Computed values

r2SCAN gives a neutral Ca vacancy (6-fold site) in Ca2Rh3AgO8 (R3m) (56-atom cell, from the pure elements) an E_f of 7.3 eV.

BEEF-vdW gives O(i)^0 in Ca6Pt5Au (Immm) (pure-element reservoirs, 24-atom supercell) (remark: doubtful: it includes the strain energy of another functional's geometry) an E_f of -2.5 eV.

r2SCAN+SOC gives La(Cu)^0 (next to 6 Cu and 6 La) in La3Cu8Zn (P3m1) (pure-element reservoirs, 36-atom supercell) (remark: doubtful: it includes the strain energy of another functional's geometry) an E_f of 1.4 eV.

PET-OMat-S (machine-learned potential) predicts that V(In)^0 in NbMn4In (F-43m) (pure-element reservoirs, 24-atom supercell) has an E_f of 2.7 eV.

r2SCAN+D3(BJ) gives a neutral Al interstitial in Ga3Al3P4As2 (Pm) (24-atom cell, from the pure elements) (remark: doubtful: it includes the strain energy of another functional's geometry) an E_f of 3.3 eV.

AM05 gives a neutral Sb vacancy (site 2 of 2) in InAl3As2Sb2 (R3m) (32-atom cell, from the pure elements) (remark: doubtful: it includes the strain energy of another functional's geometry) an E_f of 3.3 eV.

rev-vdW-DF2 predicts that V(Ba)^0 (next to 3 Se and 4 Te) in BaTeSe (Imm2) (pure-element reservoirs, 36-atom supercell) (remark: doubtful: it includes the strain energy of another functional's geometry) has an E_f of 5.0 eV.

PBEsol predicts that Li(i)^0 in SnSi2N4 (Cc) (pure-element reservoirs, 28-atom supercell) has an E_f of 1.3 eV.

HSE06 gives V(N)^0 (site 2 of 3) in Ga6AlN3P4 (R3m) (pure-element reservoirs, 56-atom supercell) (remark: doubtful: it includes the strain energy of another functional's geometry) an E_f of 2.5 eV.

PBEsol gives Ac(Cs)^0 in CsAcS2 (R3m) (pure-element reservoirs, 28-atom supercell) an E_f of 1.3 eV.

rVV10 predicts that V(Rh)^0 in BaRhAl6 (P4/mmm) (pure-element reservoirs, 32-atom supercell) (remark: doubtful: it includes the strain energy of another functional's geometry) has an E_f of 3.1 eV.

r2SCAN predicts that a neutral O interstitial in Ca3Mg3In8 (C2/m) (28-atom cell, from the pure elements) has an E_f of -4.9 eV.

HSE06 gives a neutral Al vacancy in Heusler HfNi2Al (Fm-3m) (32-atom cell, from the pure elements) (remark: doubtful: it includes the strain energy of another functional's geometry) an E_f of 3.3 eV.

r2SCAN+D3(BJ) predicts that O(i)^0 in VMoIr6 (P-6m2) (pure-element reservoirs, 24-atom supercell) has an E_f of 1.8 eV.

PET-OMat-S (machine-learned potential) predicts that V(Cd)^0 (site 2 of 3) in Cd3Zn3Se5Te (Cm) (pure-element reservoirs, 36-atom supercell) has an E_f of 2.6 eV.

optB88-vdW predicts that a neutral B interstitial in LaTiGe3 (P63/mmc) (30-atom cell, from the pure elements) (remark: doubtful: it includes the strain energy of another functional's geometry) has an E_f of 2.7 eV.

PET-OMat-S+D3(BJ) (machine-learned potential) predicts that a neutral Li vacancy in K3LiIrO4 (C2/c) (36-atom cell, from the pure elements) has an E_f of 3.1 eV.

r2SCAN+rVV10+SOC predicts that Pb(Ge)^0 in PbGe2Br6 (R-3m) (pure-element reservoirs, 36-atom supercell) (remark: doubtful: it includes the strain energy of another functional's geometry) has an E_f of -1.1 eV.

r2SCAN gives Cu(i)^0 in Ni3TeO6-type Mn2FeWO6 (pure-element reservoirs, 40-atom supercell) (remark: doubtful: the reference from which the result counts may be unsound) an E_f of 3.1 eV.

r2SCAN predicts that V(Sc)^0 (next to 1 In, 7 Pd and 6 Sc) in Sc6Pd5In (C2/m) (pure-element reservoirs, 24-atom supercell) has an E_f of 1.6 eV.

HSE06 gives V(Sb)^0 in In3AlP2Sb2 (Fmm2) (pure-element reservoirs, 32-atom supercell) (remark: doubtful: it includes the strain energy of another functional's geometry) an E_f of 2.3 eV.

r2SCAN+rVV10 gives O(i)^0 in Ag6Cu5Al (Amm2) (pure-element reservoirs, 36-atom supercell) (remark: doubtful) an E_f of -2.6 eV.

BEEF-vdW predicts that Ni(Ru)^0 (site 2 of 3) in Nb2Ru3Ni3Al4 (P1) (pure-element reservoirs, 36-atom supercell) (remark: doubtful: it includes the strain energy of another functional's geometry) has an E_f of 0.5 eV.

BEEF-vdW gives V(Ti)^0 (3-fold site) in Ti3Ta2Al2C3 (R-3m) (pure-element reservoirs, 40-atom supercell) (remark: doubtful: it includes the strain energy of another functional's geometry) an E_f of 5.8 eV.

r2SCAN predicts that a neutral Cu-on-Pt antisite (site 4 of 5) in Pt5Cu6 (P1) (33-atom cell, Pt-rich) has an E_f of 0.3 eV.

HSE06 gives Sb(Ga)^0 (site 5 of 5) in Ga5Al2As4Sb3 (P1) (pure-element reservoirs, 42-atom supercell) (remark: doubtful: it includes the strain energy of another functional's geometry) an E_f of 2.3 eV.

SCAN+rVV10 predicts that Po(Be)^0 in zinc-blende BePo (polonium-rich, 32 atoms/cell) (remark: doubtful: it includes the strain energy of another functional's geometry) has an E_f of 3.5 eV.

HSE06 predicts that In(P)^0 (next to 4 In) in In5GaP2As4 (P3m1) (pure-element reservoirs, 36-atom supercell) (remark: doubtful: it includes the strain energy of another functional's geometry) has an E_f of 2.9 eV.

LDA predicts that a neutral C interstitial in LaSc2NO2 (P-3m1) (54-atom cell, from the pure elements) (remark: doubtful: it includes the strain energy of another functional's geometry) has an E_f of 3.6 eV.

r2SCAN+SOC predicts that He(i)^0 in CsPd2F5 (C2/m) (pure-element reservoirs, 32-atom supercell) (remark: doubtful: it includes the strain energy of another functional's geometry) has an E_f of -0.3 eV.

vdW-DF2 predicts that a neutral Al vacancy (site 8 of 9) in Pt4NiCuAl9 (Cm) (45-atom cell, from the pure elements) (remark: doubtful: it includes the strain energy of another functional's geometry) has an E_f of 0.8 eV.

LDA predicts that Ti(Zr)^0 in ZrTi3N (Pm-3m) (pure-element reservoirs, 35-atom supercell) (remark: doubtful: it includes the strain energy of another functional's geometry) has an E_f of 0.1 eV.